Calculated properties

Task: estimate the result of a mean-field microkinetic model on r2SCAN+rVV10//rev-vdW-DF2 (worse than guessing on published processes) for the Mo5Si3 film grown by thermal ALD from sequential MoOCl4 and Si3H8 exposures, in that order, on Si-terminated Mo5Si3(110) (doses: 10 Pa for 2 s then 100 Pa for 10 s, with 5 s purges) (remark: this model missed its lab check; saturation is unsure, as dense layers rebuild the surface; no growth of Mo5Si3, with solid SiO2 favoured; that may be false, as this functional puts deposition too far uphill).
Answer: net number of Mo atoms deposited per unit area per cycle at 400 °C 0.00 atoms/nm² and net number of Si atoms deposited per unit area per cycle at 400 °C 0.00 atoms/nm²

Task: estimate the result of a mean-field microkinetic model on optB88-vdW//rev-vdW-DF2 (worse than guessing on published processes) for thermal MoSi2 ALD on Si-terminated hexagonal MoSi2(10-11) using a Mo(C6H6)2/SiH4 pulse sequence (doses: 10 Pa for 2 s then 100 Pa for 10 s, with 5 s purges) (remark: this model missed its lab check; the model has no sink for the precursor's carbon, so any that stays limits growth; no growth of MoSi2, with solid SiC favoured; that may be false, as this functional puts deposition too far uphill).
Answer: net number of Mo atoms deposited per unit area per cycle at 400 °C 0.00 atoms/nm² and net number of Si atoms deposited per unit area per cycle at 400 °C 0.0063 atoms/nm²

Q: What does a mean-field microkinetic model on rev-vdW-DF2 (worse than guessing on published processes) give for thermal ALD Mo on Mo(110), pulse sequence Mo(CH2CHCH2)4 → O3 → H2 (doses: 10 Pa for 2 s then 100 Pa for 10 s then 100 Pa for 10 s, with 5 s purges) (remark: this model missed its lab check; the precursor already loosens a ligand as it lands; the model has no sink for the precursor's carbon, so any that stays limits growth; saturation is unsure, as dense layers rebuild the surface; no growth of Mo, with solid MoO2 favoured; that may be false, as this functional puts deposition too far uphill; not yet steady)?
A: The net number of Mo atoms deposited per unit area per cycle at 300 °C is 0.00 atoms/nm².